DFT results

crystal, case, method, remark, energy change on adsorption of the intact reactant (negative if bound) [eV], E_rxn (non-interacting products minus non-interacting reactants) [eV], energy of the adsorbed products relative to the separated reactants [eV], desorption energy of the gas-phase product [eV]
Br/Si(100)-(2×1) with Br-Si-Si-Br dimers, "etch step (*Si)2(*SiBr)SiBr + HF(g) → (*Si)2(*SiBr)SiF + HBr(g) (HF replacing Br), 1.18 nm² cell", HSE06-D3(BJ)//r²SCAN+rVV10, not checked against measurements, -0.13, 0.07, -0.17, 0.25